DFT results

When intermetallic CoNi4Al5 in P4/mmm, No. 123 (under uniaxial strain of +1% in the [100] direction) is calculated with DFT (PBEsol), the calculated bandgap is 0.00 eV.
We ran hybrid DFT (HSE06) on BaAl2ZrO6 (barium aluminum zirconium oxide) in P4/mmm, No. 123 and found that its calculated Eg (direct) is 3.554 eV.